crystal & space group & system & functional & remark & ionization energy [eV] & measured \\
\hline
zinc-blende GaN(110) slab & - & film 9.6 angstroms in thickness & PBE0@PBE & - & 7.03 & GaN (P63mc): ionisation energy = 7.5 eV (p-type; sum of electron affinity and band gap) \\
Al$_{2}$CS(11$\bar{2}$0) slab & #160 & film 6.9 angstroms in thickness & PBE & - & 4.83 & - \\
HfTiO4 & C2/m & (001) surface, 14.4 Å film & PBEsol & - & 6.23 & - \\
LuOBiS$_{2}$ & #129 & 2D form, 1 ML & r2SCAN+D3(BJ) & - & 4.89 & - \\
TaNbO$_{5}$(100) slab & #31 & film 9.6 angstroms in thickness & HSE06@PBE & - & 7.43 & - \\
Sn$_{3}$SSe$_{5}$ & #8 & 2D form, 1 ML & PBE+D3(BJ) & doubtful & 5.94 & - \\
LaYO$_{3}$(11$\bar{2}$0) slab & #156 & film 3.8 angstroms in thickness & LDA & - & 4.59 & - \\
In$_{2}$AlSb$_{3}$(11$\bar{2}$0) slab & #156 & film 4.5 angstroms in thickness & PBE & - & 4.72 & - \\